DFT results

With optB88-vdW, we obtain for the Li3Ba2NbN4 (001) surface (space group C2/c) (19.1 Å film) an ionization energy of 3.31 eV.
With PET-MAD-S 1.6 (machine-learned potential), we obtain for NbW2Mo4 (space group Fmmm) a V/N of 16.1 Å3/atom.
With hybrid DFT (HSE06), we obtain for Sn4Hg2S3Te3 (space group Pm) a V/N of 29.7 Å3/atom.
With DFT (PBEsol), we obtain for the In2BiTe (001) surface (space group Cmcm) (9.2 Å film) a surface energy of 0.30 J m⁻².
Calculations on substitutional Sb on the Te site (site 1 of 3) in Cd6STe5 (space group C222) (1 in 20) with B3LYP (remark: doubtful) yield a theoretical widest gap in the density of states around E_F of 0.846 eV and a theoretical highest occupied to lowest unoccupied eigenvalue gap of 0.846 eV.
With r²SCAN+rVV10, we obtain for Ba2CdBi2 (space group Cmc21) a V/N of 39.3 Å3/atom.
Calculations on the Y2CoSi2 (010) surface (space group C2/m) (4.1 Å film) with hybrid DFT (HSE06) yield a total magnetic moment per atom of 0.28 μB per atom.
With PBEsol+DMFT, we obtain for AgCoF4 (space group Cmmm) (remark: not the ground state) a theoretical band gap of 0.00 eV.
Calculations on Ta5Nb3N8 (space group Amm2) with DFT (PBEsol) yield a density of states N(E) averaged over approximately E_F ± 0.4 eV of 0.186 states/eV per atom, a largest normal-mode wavenumber at the simulation cell's Brillouin-zone center of 669.7 cm⁻¹ and an energy of mixing ΔE_mix (reference states: NbN and TaN, both in space group P63/mmc) of -3.965 meV atom⁻¹.
Calculations on the neutral Nb vacancy (site 1 of 5) in TaNb7AsP7 (space group P2) (32-atom cell, from the pure elements) with DFT (r2SCAN) yield a formation enthalpy of 4.74 eV.
With hybrid DFT (HSE06), we obtain for the (100) surface of KLi2SbSe4 (space group I-42m) (10.5 Å film) a theoretical band gap of 2.53 eV.
With PET-OMat-S (machine-learned potential), we obtain for Zr2Ni3Sn2 (space group R3m) an isotropic shear modulus μ (Hill approximation) of 54.45 GPa, an E_Hill of 143.4 GPa, a C11 of 207.1 GPa, a C12 of 101.1 GPa, a C13 of 88.08 GPa and a C33 of 204.6 GPa.